Calculated properties

- Ca2LaAgF8 (I4/mmm), (101) surface: r2SCAN surface energy 0.61 J m-2
- Sn4GeTe4Se(10-14) (R3m): r²SCAN+rVV10 surface energy 0.40 J m-2
- VFe3Si2(010) (C2/m): r2SCAN surface energy 2.28 J m-2
- Ti2Ni3P3(102) (Pnma), ISPIN = 1: r2SCAN surface energy 1.63 J m-2
- Ba4BiInO8(111) (Cmmm): r2SCAN surface energy 0.87 J m-2
- Ba3SrMg2Te2O12(01-12) (R3m): r2SCAN surface energy 1.24 J m-2
- Mg2Zn3SeS4(010) (Cm): r²SCAN+rVV10 surface energy 0.68 J m-2
- KB6 (potassium hexaboride) (Pm-3m), (100) surface: r2SCAN surface energy 1.34 J m-2
- Ti6TlBi(111) (Pm-3): r2SCAN surface energy 1.67 J m-2
- GeTe (Cmcm), (110) surface: r²SCAN+D4 surface energy 0.25 J m-2
- AgZnInSe3(001) (Cm): r2SCAN surface energy 0.40 J m-2
- SrTa2O6 (strontium metatantalate) (Pnma), (101) surface: r2SCAN surface energy 1.09 J m-2
- Ag2HgSnTe2Se2 (C2), (100) surface: r²SCAN+rVV10 (remark: may be polar) surface energy 0.67 J m-2
- KSrCu2Te4 (I4mm), (100) surface: r²SCAN+rVV10 surface energy 0.49 J m-2
- YAuS2(10-10) (P63/mmc): r2SCAN surface energy 0.48 J m-2
- ZnGaAlS4 (I-4), (101) surface: r2SCAN (remark: may be polar) surface energy 0.66 J m-2
- PtAu7(111) (Fm-3m): r2SCAN surface energy 0.99 J m-2
- double perovskite Ba2InSbO6(100): r2SCAN surface energy 1.20 J m-2
- LuPd2Si (Pnma), (110) surface: r2SCAN surface energy 1.50 J m-2
- CaCd4Te5 (I-4m2), (101) surface: r²SCAN+rVV10 surface energy 0.43 J m-2
- InS (indium monosulfide) (P3m1), (11-20) surface: r²SCAN+rVV10 (remark: perhaps lowered by a distortion) surface energy 0.40 J m-2
- SrYGa3O7(111) (Cmm2): r²SCAN+rVV10 surface energy 1.36 J m-2
- YCu4In(111) (F-43m): r2SCAN surface energy 1.60 J m-2
- Bi2Ga2Se5(0001) (P-3m1): r²SCAN+rVV10 surface energy 0.15 J m-2